Calculated properties

isolated neutral Mg–Fe diatomic system, lowest potential curve found, separated-atom asymptote set to zero; scalar-relativistic PBE0 (remark: not checked against measurements); pair potential V(r) at r = 1.6 Å: 5.241 eV; pair potential V(r) at r = 1.8 Å: 2.376 eV; pair potential V(r) at r = 2 Å: 0.895 eV; pair potential V(r) at r = 2.2 Å: 0.187 eV; pair potential V(r) at r = 2.4 Å: -0.084 eV
isolated neutral Ga–Lu diatomic system, lowest potential curve found, separated-atom asymptote set to zero; scalar-relativistic PBE0 (remark: not checked against measurements); pair potential V(r) at r = 0.8 Å: 437.9 eV; pair potential V(r) at r = 0.9 Å: 264.8 eV; pair potential V(r) at r = 1 Å: 165.4 eV; pair potential V(r) at r = 1.1 Å: 105.3 eV; pair potential V(r) at r = 1.2 Å: 67.83 eV; pair potential V(r) at r = 1.3 Å: 44.24 eV
isolated neutral C–Lu diatomic system, lowest potential curve found, separated-atom asymptote set to zero; scalar-relativistic CCSD(T) (remark: not checked against measurements; less sure, as one determinant describes the pair poorly); pair potential V(r) at r = 1.3 Å: 7.149 eV
an isolated pair of neutral Be and B atoms, lowest electronic state found, relative to the separate atoms; scalar-relativistic r²SCAN (remark: not checked against measurements); pair potential V(r) at r = 0.25 Å: 383.4 eV; pair potential V(r) at r = 0.3 Å: 261.0 eV; pair potential V(r) at r = 0.35 Å: 183.0 eV; pair potential V(r) at r = 0.4 Å: 132.0 eV; pair potential V(r) at r = 0.45 Å: 97.95 eV; pair potential V(r) at r = 0.5 Å: 74.69 eV
isolated neutral In–Au diatomic system, lowest potential curve found, separated-atom asymptote set to zero; scalar-relativistic MP2 (remark: not checked against measurements); pair potential V(r) at r = 0.9 Å: 500.4 eV; pair potential V(r) at r = 1 Å: 318.6 eV; pair potential V(r) at r = 1.1 Å: 205.8 eV; pair potential V(r) at r = 1.2 Å: 134.1 eV; pair potential V(r) at r = 1.3 Å: 87.68 eV; pair potential V(r) at r = 1.4 Å: 56.24 eV
an isolated pair of neutral Sc and In atoms, lowest electronic state found, relative to the separate atoms; scalar-relativistic MP2 (remark: not checked against measurements); pair potential V(r) at r = 0.3 Å: 6937.0 eV; pair potential V(r) at r = 0.35 Å: 4672.2 eV; pair potential V(r) at r = 0.4 Å: 3277.2 eV; pair potential V(r) at r = 0.45 Å: 2373.5 eV; pair potential V(r) at r = 0.5 Å: 1768.8 eV; pair potential V(r) at r = 0.6 Å: 1016.8 eV
isolated neutral Al–Ar diatomic system, lowest potential curve found, separated-atom asymptote set to zero; scalar-relativistic r²SCAN (remark: not checked against measurements); pair potential V(r) at r = 0.9 Å: 106.8 eV; pair potential V(r) at r = 1 Å: 75.35 eV; pair potential V(r) at r = 1.1 Å: 52.17 eV; pair potential V(r) at r = 1.2 Å: 35.45 eV; pair potential V(r) at r = 1.3 Å: 23.90 eV; pair potential V(r) at r = 1.4 Å: 16.13 eV
an isolated pair of neutral S and Bi atoms, lowest electronic state found, relative to the separate atoms; scalar-relativistic CCSD(T) (remark: not checked against measurements); pair potential V(r) at r = 0.4 Å: 3692.6 eV; pair potential V(r) at r = 0.45 Å: 2637.1 eV; pair potential V(r) at r = 0.6 Å: 1107.1 eV; pair potential V(r) at r = 0.7 Å: 664.1 eV; pair potential V(r) at r = 0.8 Å: 405.7 eV; pair potential V(r) at r = 0.9 Å: 255.1 eV
isolated neutral Li–Tl diatomic system, lowest potential curve found, separated-atom asymptote set to zero; scalar-relativistic LDA (remark: not checked against measurements; lacks spin-orbit coupling, which matters here); pair potential V(r) at r = 2.2 Å: -0.465 eV; pair potential V(r) at r = 2.4 Å: -0.783 eV
isolated neutral Be–Ta diatomic system, lowest potential curve found, separated-atom asymptote set to zero; scalar-relativistic PBE0 (remark: not checked against measurements; lacks spin-orbit coupling, which matters here); pair potential V(r) at r = 0.7 Å: 157.3 eV; pair potential V(r) at r = 0.8 Å: 95.63 eV; pair potential V(r) at r = 0.9 Å: 58.49 eV; pair potential V(r) at r = 1 Å: 36.06 eV; pair potential V(r) at r = 1.1 Å: 22.63 eV; pair potential V(r) at r = 1.2 Å: 14.63 eV
isolated neutral Mg–V diatomic system, lowest potential curve found, separated-atom asymptote set to zero; scalar-relativistic Hartree-Fock (remark: not checked against measurements); pair potential V(r) at r = 1 Å: 67.20 eV; pair potential V(r) at r = 1.1 Å: 44.16 eV; pair potential V(r) at r = 1.2 Å: 29.66 eV; pair potential V(r) at r = 1.3 Å: 20.64 eV; pair potential V(r) at r = 1.4 Å: 14.96 eV; pair potential V(r) at r = 1.5 Å: 11.20 eV
isolated neutral I–W diatomic system, lowest potential curve found, separated-atom asymptote set to zero; scalar-relativistic r²SCAN (remark: not checked against measurements; lacks spin-orbit coupling, which matters here); pair potential V(r) at r = 2 Å: 1.959 eV; pair potential V(r) at r = 2.2 Å: -1.464 eV; pair potential V(r) at r = 2.4 Å: -2.795 eV
isolated neutral Na–Kr diatomic system, lowest potential curve found, separated-atom asymptote set to zero; scalar-relativistic LDA (remark: not checked against measurements); pair potential V(r) at r = 3 Å: 0.018 eV; pair potential V(r) at r = 3.25 Å: -0.018 eV; pair potential V(r) at r = 3.5 Å: -0.034 eV
isolated neutral Sc–Xe diatomic system, lowest potential curve found, separated-atom asymptote set to zero; scalar-relativistic PBE0 (remark: not checked against measurements); pair potential V(r) at r = 2 Å: 6.101 eV; pair potential V(r) at r = 2.2 Å: 3.106 eV; pair potential V(r) at r = 2.4 Å: 1.623 eV; pair potential V(r) at r = 2.6 Å: 0.895 eV; pair potential V(r) at r = 2.8 Å: 0.531 eV; pair potential V(r) at r = 3 Å: 0.333 eV
an isolated pair of neutral Be and V atoms, lowest electronic state found, relative to the separate atoms; scalar-relativistic PBE0 (remark: not checked against measurements); pair potential V(r) at r = 1.3 Å: 6.179 eV; pair potential V(r) at r = 1.4 Å: 4.265 eV; pair potential V(r) at r = 1.5 Å: 2.887 eV; pair potential V(r) at r = 1.6 Å: 1.755 eV; pair potential V(r) at r = 1.8 Å: 0.409 eV; pair potential V(r) at r = 2 Å: -0.502 eV
isolated neutral Fe–Ru diatomic system, lowest potential curve found, separated-atom asymptote set to zero; scalar-relativistic PBE0 (remark: not checked against measurements); pair potential V(r) at r = 2 Å: -1.356 eV
isolated neutral Y–Sn diatomic system, lowest potential curve found, separated-atom asymptote set to zero; scalar-relativistic PBE0 (remark: not checked against measurements); pair potential V(r) at r = 1.3 Å: 71.85 eV; pair potential V(r) at r = 1.4 Å: 49.17 eV; pair potential V(r) at r = 1.5 Å: 33.39 eV; pair potential V(r) at r = 1.6 Å: 22.41 eV; pair potential V(r) at r = 1.8 Å: 9.604 eV; pair potential V(r) at r = 2 Å: 3.415 eV
an isolated pair of neutral Os and Bi atoms, lowest electronic state found, relative to the separate atoms; scalar-relativistic LDA (remark: not checked against measurements; lacks spin-orbit coupling, which matters here); pair potential V(r) at r = 2 Å: -0.942 eV; pair potential V(r) at r = 2.2 Å: -3.624 eV; pair potential V(r) at r = 2.4 Å: -4.101 eV
isolated neutral Mn–Mn diatomic system, lowest potential curve found, separated-atom asymptote set to zero; scalar-relativistic ωB97M-V (remark: not checked against measurements); pair potential V(r) at r = 1.8 Å: 3.427 eV; pair potential V(r) at r = 2 Å: 2.240 eV; pair potential V(r) at r = 2.2 Å: 1.352 eV; pair potential V(r) at r = 2.4 Å: 1.080 eV
isolated neutral Y–Pd diatomic system, lowest potential curve found, separated-atom asymptote set to zero; scalar-relativistic r²SCAN (remark: not checked against measurements); pair potential V(r) at r = 2.2 Å: -3.407 eV
isolated neutral Br–Rb diatomic system, lowest potential curve found, separated-atom asymptote set to zero; scalar-relativistic CCSD(T) (remark: not checked against measurements); pair potential V(r) at r = 1.2 Å: 83.29 eV; pair potential V(r) at r = 1.3 Å: 57.56 eV; pair potential V(r) at r = 1.4 Å: 40.62 eV; pair potential V(r) at r = 1.5 Å: 29.32 eV; pair potential V(r) at r = 1.6 Å: 21.03 eV; pair potential V(r) at r = 1.8 Å: 9.486 eV
isolated neutral Ag–Au diatomic system, lowest potential curve found, separated-atom asymptote set to zero; scalar-relativistic ωB97M-V (remark: not checked against measurements); pair potential V(r) at r = 0.4 Å: 8232.8 eV; pair potential V(r) at r = 0.45 Å: 5726.3 eV; pair potential V(r) at r = 0.5 Å: 4106.6 eV; pair potential V(r) at r = 0.6 Å: 2264.5 eV; pair potential V(r) at r = 0.7 Å: 1301.8 eV; pair potential V(r) at r = 0.8 Å: 764.2 eV
isolated neutral Sc–Re diatomic system, lowest potential curve found, separated-atom asymptote set to zero; scalar-relativistic LDA (remark: not checked against measurements); pair potential V(r) at r = 0.7 Å: 635.3 eV; pair potential V(r) at r = 0.8 Å: 365.5 eV; pair potential V(r) at r = 0.9 Å: 213.1 eV
isolated neutral Cr–Ta diatomic system, lowest potential curve found, separated-atom asymptote set to zero; scalar-relativistic ωB97M-V (remark: not checked against measurements; lacks spin-orbit coupling, which matters here); pair potential V(r) at r = 1 Å: 120.2 eV; pair potential V(r) at r = 1.1 Å: 69.96 eV; pair potential V(r) at r = 1.2 Å: 40.04 eV; pair potential V(r) at r = 1.3 Å: 22.16 eV; pair potential V(r) at r = 1.4 Å: 11.75 eV; pair potential V(r) at r = 1.5 Å: 6.043 eV